* CrGe2 [Pnma, orthorhombic]: HSE12 DOS within ~0.4 eV of E_F 0.052 states/eV per atom
* SrAs3 [C2/m, monoclinic]: LDA ΔE_f -0.63 eV atom⁻¹
* CeCu₂Si₂ (cerium copper silicide) [I4/mmm], neutral antisite copper on the cerium sublattice, 25 atoms/cell: r2SCAN average outward breathing displacement of the defect's nearest neighbours -0.015 angstrom, maximum host-atom displacement 0.064 angstrom
* AgInSn [F-43m, cubic]: PBEsol (remark: doubtful) DOS within ~0.4 eV of E_F 0.340 states/eV per atom